DFT results

Q: What does r²SCAN give for LaPdGe2Si (I4mm) (-2% biaxial strain in the (100) plane)?
A: The lowest optical phonon at the zone centre (negative if imaginary) is 93.30 cm⁻¹.

Q: What does HSE06 give for Zn2ZrTiO6 (R3)?
A: The lowest optical phonon at the zone centre (negative if imaginary) is 104.8 cm⁻¹.

Task: estimate the PBEsol result for ordered Sr0.5Ca0.5O2 (P2/c, #13).
Answer: lowest optical phonon at the zone centre (negative if imaginary) 93.87 cm⁻¹

Q: What does MACE-MPA-0 (machine-learned potential) give for PdFe2Mn (I4/mmm, #139) (remark: not the ground state; doubtful: it relaxed to a cell whose proportions differ from the given one's by over 8%)?
A: The lowest optical phonon at the zone centre (negative if imaginary) is 151.8 cm⁻¹.

Q: What does HSE06 give for InMg3Ba2 (R-3m, #166)?
A: The lowest optical phonon at the zone centre (negative if imaginary) is 74.66 cm⁻¹.

Task: estimate the PET-OMat-S (machine-learned potential) result for AlMo2C MAX phase (P6_3/mmc, #194).
Answer: lowest optical phonon at the zone centre (negative if imaginary) 70.82 cm⁻¹

Task: estimate the PBEsol result for double perovskite TaInBa2O6.
Answer: lowest optical phonon at the zone centre (negative if imaginary) -35.42 cm⁻¹, mean electronic relative permittivity 4.754, long-wavelength refractive index (mean over directions) 2.180 and birefringence (extraordinary less ordinary index) 0.000

Task: estimate the r²SCAN result for AlB2-type TiB2 (P6/mmm, #191) (under uniaxial strain of -2.25% in the [11-20] direction).
Answer: lowest optical phonon at the zone centre (negative if imaginary) 514.6 cm⁻¹

Q: What does vdW-DF3-opt1 give for Al3CoPt2 (P4/mmm, #123) (under uniaxial strain of +1.5% in the [110] direction)?
A: The lowest optical phonon at the zone centre (negative if imaginary) is 47.58 cm⁻¹.

Task: estimate the PBEsol result for Pb2GeS2Se (I4/mmm, #139).
Answer: lowest optical phonon at the zone centre (negative if imaginary) -70.68 cm⁻¹

Q: What does rVV10 give for Mo3S5Te (P31m, #157)?
A: The lowest optical phonon at the zone centre (negative if imaginary) is -81.59 cm⁻¹.

Task: estimate the HSE06+D3(BJ) result for Zr3S5Te (P3m1, #156).
Answer: lowest optical phonon at the zone centre (negative if imaginary) 28.80 cm⁻¹

Q: What does HSE06 give for LiSe2 (P2_1/c, #14)?
A: The lowest optical phonon at the zone centre (negative if imaginary) is -83.15 cm⁻¹.

Q: What does HISS give for AlBaSr2 (P4mm, #99) (lattice parameters set to Sr2CaAl values)?
A: The lowest optical phonon at the zone centre (negative if imaginary) is 56.72 cm⁻¹.

Q: What does SevenNet-l3i5 (machine-learned potential) give for Al7P6Sb (R3m)?
A: The lowest optical phonon at the zone centre (negative if imaginary) is 42.66 cm⁻¹.

Q: What does HSE06 give for NiRh2YB (P4/mmm, #123) (under uniaxial strain of -2% in the [100] direction)?
A: The lowest optical phonon at the zone centre (negative if imaginary) is 105.8 cm⁻¹.